{"compound": "Heusler ZrNi2Ga", "space_group": "Fm-3m", "system": "(110) surface, 6.4 Å film", "method": "DFT-r2SCAN", "mean distance to the nearest neighbour [Å]": 2.524, "distance between the film's outermost nuclei [Å]": 4.438, "shortest distance between two atoms [Å]": 2.473}
{"compound": "Al5P2Sb3", "space_group": "I-4m2", "system": "(100) surface, 8.3 Å film", "method": "DFT-r2SCAN", "mean distance to the nearest neighbour [Å]": 2.472, "distance between the film's outermost nuclei [Å]": 7.261, "shortest distance between two atoms [Å]": 2.341}
{"compound": "UOSe", "space_group": "P4/nmm", "system": "(100) face, slab thickness = 3.8 Å", "method": "DFT-PBEsol", "mean distance to the nearest neighbour [Å]": 2.431, "distance between the film's outermost nuclei [Å]": 2.983, "shortest distance between two atoms [Å]": 2.231}
{"compound": "ordered Ta0.5Nb1.5CN", "space_group": "P-6m2", "system": "(11-20) face, slab thickness = 4.5 Å", "method": "DFT-r2SCAN", "mean distance to the nearest neighbour [Å]": 2.029, "distance between the film's outermost nuclei [Å]": 3.010, "shortest distance between two atoms [Å]": 1.966}
{"compound": "CaRu2O6", "space_group": "P-31m", "system": "(11-20) surface, 10.4 Å film", "method": "DFT-r2SCAN", "mean distance to the nearest neighbour [Å]": 1.912, "distance between the film's outermost nuclei [Å]": 9.819, "shortest distance between two atoms [Å]": 1.681}
{"compound": "AgSnCl3", "space_group": "R-3", "system": "(0001) surface, 12.0 Å film", "method": "DFT-HSE06", "mean distance to the nearest neighbour [Å]": 2.650, "distance between the film's outermost nuclei [Å]": 9.039, "shortest distance between two atoms [Å]": 2.588}
{"compound": "Cd6Se5Te", "space_group": "P31m", "system": "(10-10) face, slab thickness = 6.5 Å", "method": "DFT-r2SCAN", "mean distance to the nearest neighbour [Å]": 2.617, "distance between the film's outermost nuclei [Å]": 4.718, "shortest distance between two atoms [Å]": 2.573}
{"compound": "Mg5VRh6", "space_group": "Cmmm", "system": "(010) face, slab thickness = 19.4 Å", "method": "DFT-r2SCAN", "mean distance to the nearest neighbour [Å]": 2.581, "distance between the film's outermost nuclei [Å]": 17.74, "shortest distance between two atoms [Å]": 2.428}
{"compound": "TbIr2Ge2", "space_group": "P4/nmm", "system": "(100) surface, 6.3 Å film", "method": "DFT-PBEsol", "mean distance to the nearest neighbour [Å]": 2.536, "distance between the film's outermost nuclei [Å]": 4.508, "shortest distance between two atoms [Å]": 2.396}
{"compound": "RuPt3", "space_group": "P4/mmm", "system": "(110) surface, 7.7 Å film", "method": "DFT-r2SCAN", "mean distance to the nearest neighbour [Å]": 2.616, "distance between the film's outermost nuclei [Å]": 5.784, "shortest distance between two atoms [Å]": 2.536}
{"compound": "ordered Sc0.25In0.5Al0.25N", "space_group": "R3m", "system": "(11-20) face, slab thickness = 7.9 Å", "method": "DFT-r2SCAN", "mean distance to the nearest neighbour [Å]": 2.116, "distance between the film's outermost nuclei [Å]": 6.627, "shortest distance between two atoms [Å]": 1.897}
{"compound": "ordered InSbSe1.5Te1.5", "space_group": "C2/m", "system": "2D form, 2 monolayers", "method": "r2SCAN+D3(BJ)", "mean distance to the nearest neighbour [Å]": 2.751, "height between the outermost atoms [Å]": 18.05, "mean spacing of the layers [Å]": 10.13}
{"compound": "La3B4", "space_group": "Immm", "system": "(100) surface, 7.9 Å film", "method": "DFT-r2SCAN", "mean distance to the nearest neighbour [Å]": 2.061, "distance between the film's outermost nuclei [Å]": 7.281, "shortest distance between two atoms [Å]": 1.557}
{"compound": "UO2F2", "space_group": "R-3m", "system": "2D form, 1-layer", "method": "r2SCAN+D3(BJ)", "mean distance to the nearest neighbour [Å]": 2.021, "height between the outermost atoms [Å]": 3.495, "lattice constant a [Å]": 4.211}
{"compound": "HfZr2C3", "space_group": "P-3m1", "system": "(10-10) surface, 8.5 Å film", "method": "DFT-r2SCAN", "mean distance to the nearest neighbour [Å]": 2.189, "distance between the film's outermost nuclei [Å]": 7.250, "shortest distance between two atoms [Å]": 2.137}
{"compound": "CaHfN2", "space_group": "R-3m", "system": "(11-20) face, slab thickness = 11.4 Å", "method": "DFT-r2SCAN", "mean distance to the nearest neighbour [Å]": 2.208, "distance between the film's outermost nuclei [Å]": 10.09, "shortest distance between two atoms [Å]": 2.050}